Calculated properties

Task: estimate the r²SCAN result for B substituting for N (BN) in Zr3InN2 (P6_3/mmc, #194) (1 in every 12 substituted).
Answer: unit-cell parameter a 3.294 Å, unit-cell edge length c 20.20 Å, average of the 6 shortest interatomic distances from the doping site 2.333 Å and lattice volume change on a per-atom basis 1.325 %

Task: estimate the r²SCAN result for Lu substituting for Y (LuY) in MgY2Sn9 (P4/mmm, #123) (1 in every 4 substituted).
Answer: unit-cell parameter a 4.663 Å, unit-cell edge length c 14.15 Å, average of the 12 shortest interatomic distances from the doping site 3.301 Å and lattice volume change on a per-atom basis -0.428 %

Task: estimate the r²SCAN result for Si substituting for Ge (SiGe) in HfTi2GeO8 (Pmm2, #25) (1 in every 4 substituted).
Answer: unit-cell parameter a 3.779 Å, cell parameter along the b axis 3.786 Å, unit-cell edge length c 9.832 Å, average of the 6 shortest interatomic distances from the doping site 1.827 Å and lattice volume change on a per-atom basis -0.998 %

Task: estimate the r²SCAN result for Hf substituting for V in VRu2Zn (P4/mmm) (12.5% Hf).
Answer: unit-cell parameter a 3.021 Å, unit-cell edge length c 5.930 Å, average of the 8 shortest interatomic distances from the doping site 2.653 Å and lattice volume change on a per-atom basis 1.684 %